{"compound": "WSi2", "space_group": "No. 139", "system": "C11b-type structure, fully relaxed shear deformation in the (011)[100] system", "method": "r2SCAN", "strain perpendicular to the slip plane at a shear strain of 1.4% [%]": 0.0, "strain perpendicular to the slip plane at a shear strain of 3.5% [%]": 0.1, "strain perpendicular to the slip plane at a shear strain of 7% [%]": 0.5, "strain perpendicular to the slip plane at a shear strain of 10.5% [%]": 1.1, "strain perpendicular to the slip plane at a shear strain of 14% [%]": 2.0}
{"compound": "asymmetric 52.2° grain boundary (5 -11 3)/(-5 -9 7) (Σ31) in fcc Ir", "method": "PBEsol", "remark": "not checked against measurements", "GBE [J/m²]": 1.73}
{"compound": "Ru", "space_group": "No. 194", "system": "Al replacing Ru at the coherent twin interface with (10-12) twin plane", "method": "PBEsol on r2SCAN geometries", "remark": "not checked against measurements; the reference site may not be converged", "segregation energy E_seg at the fault-plane site with the smaller atomic volume, negative if segregation is favourable [eV]": -0.534}
{"compound": "clean TiN(100)", "system": "reaction [C5H7O2]* + Mo(C6H6)2 → [C5H7O2]Mo(C6H6)* + C6H6 at a full inhibitor layer of acetylacetone (enol) (bound by Hacac → C5H7O2* + ½ H2; 3.4 per nm²), in-plane cell area 1.78 nm², pressure of the gas 10 Pa", "method": "transition-state theory on optB88-vdW//r2SCAN+rVV10", "remark": "not checked against measurements; a higher saddle may lie on the way; a spectator ligand has slipped on or left its metal; an unconfirmed saddle; with estimated vibrations", "log10 of the reverse rate constant in s⁻¹ at 250 °C": -11.8}
{"compound": "amorphous SiO2 with 4.1 OH per nm²", "system": "C atom (in a molecule with no bond to the surface; bonded to 3 C) of intact adsorbed benzaldehyde, coverage 0.69 per nm²", "method": "PBEsol ΔSCF on r2SCAN+rVV10 geometries", "remark": "not checked against measurements; one small patch, and a learned potential made the glass; the surface is metastable, as it has a lower form; at best metastable, as a reacted form is lower", "core-level C 1s binding-energy shift (relative to C bonded to 3 C in gaseous benzaldehyde) [eV]": -0.10}
{"compound": "polar orthorhombic HfO2 (space group Pca2_1) with 12.5% of the cations replaced by Ta and 6.25% of the anions replaced by N", "system": "relaxed lattice parameters and positions (zero stress), one Hf28Ta4O60N4 SQS, no configurational averaging", "method": "r2SCAN+rVV10", "remark": "not checked against measurements", "cell parameter a [angstrom]": 5.220, "lattice parameter b [angstrom]": 4.999, "c [angstrom]": 5.038}
{"compound": "gaseous SiH2(CH2SiMe3)", "system": "name: dihydrido(trimethylsilylmethyl)silicon", "method": "ωB97M-V//ωB97X-D3(BJ)", "remark": "not checked against measurements", "EA (adiabatic) [eV]": 1.36}
{"compound": "bare Pnma-NiSi(010) (shortest cell edge along b)", "system": "surface Ni atom (bonded to H and 4 Si, and to Si of the adsorbate; 0.1 Å above the adsorbate-free surface's top heavy atom) beside reacted SiH2 (split into SiH (on Ni and Si) and H (on Ni)), at a coverage of 0.89/nm²", "method": "RPBE ΔSCF on r2SCAN+rVV10 geometries", "remark": "its lab check passed, but had no case like this; the thin slab distorts; the surface is metastable, as it has a lower form; other products may be lower", "Ni 2p3/2 chemical shift referenced to the substrate's own Ni 2p3/2 line [eV]": -0.23}
{"compound": "W adatom on freestanding O-doped divacancy graphene with 4 O atoms substituted at the vacancy edge", "system": "adsorbed state, relaxed", "method": "r2SCAN+rVV10", "remark": "this method missed its lab check", "distance from the sheet's mid-plane [angstrom]": 0.48}
{"compound": "F on O's site in amorphous Ga2O3", "system": "at an O site originally bonded to Ga at 1.85 Å, Ga at 1.85 Å, Ga at 1.96 Å", "method": "HSE06", "remark": "a learned potential made the glass; not checked against measurements; one site in one model", "reaction energy Er for occupying the vacant O site from ½F2 (charge state going from 0 to +1, electron chemical potential at the CBM, negative if downhill) [eV]": -3.99, "reaction energy Er for occupying the vacant O site from ½F2 (charge state going from +2 to +1, electron chemical potential at the CBM, negative if downhill) [eV]": -5.32}
{"compound": "clean W(110)", "system": "reaction [C5H7O2]* + MoO2Cl2 → Cl* + [C5H7O2]MoO2Cl* at a full inhibitor layer of acetylacetone (enol) (bound by Hacac → C5H7O2* + ½ H2; 2.7 per nm²), 1.48 nm² supercell", "method": "r2SCAN+rVV10", "remark": "an unconfirmed saddle", "transition-state Mo–O distance (reacting atoms) [angstrom]": 2.06, "transition-state Mo–Cl distance (reacting atoms) [angstrom]": 3.13, "transition-state Cl–W distance (reacting atoms) [angstrom]": 2.41}
{"compound": "layer of Zn adatoms on the (110) surface of Mo", "system": "surface cell area 1.12 nm²", "method": "rev-vdW-DF2", "remark": "not checked against measurements; lies above a mixture of thinner and denser layers in rev-vdW-DF2", "mean adsorption energy (per adsorbate, negative for favorable adsorption) at a surface density of 2.7 nm⁻² [eV]": -1.57, "mean adsorption energy (per adsorbate, negative for favorable adsorption) at a surface density of 5.3 nm⁻² [eV]": -1.66, "mean adsorption energy (per adsorbate, negative for favorable adsorption) at a surface density of 8.0 nm⁻² [eV]": -1.71, "mean adsorption energy (per adsorbate, negative for favorable adsorption) at a surface density of 10.7 nm⁻² [eV]": -1.76}